Calculated properties

PBEsol predicts that a single ruthenium adatom on ruthenium (0001) with gallium on a quarter of the top-layer lattice sites (remark: the same calculation in r2SCAN+rVV10 missed its lab check on metal adatoms; functionals disagree on its spin; the added element's arrangement is assumed) has an adsorption energy referenced to the isolated gas-phase atom (negative if bound) of -6.105 eV.
r2SCAN+rVV10 predicts that a lone Mo adatom on the Mn-alloyed Cu(100) surface, with Mn in 25% of top-layer sites (remark: this method missed its lab check on metal adatoms; functionals disagree on its spin; the added element's arrangement is assumed) has an adsorption energy referenced to the isolated gas-phase atom (negative if bound) of -2.942 eV.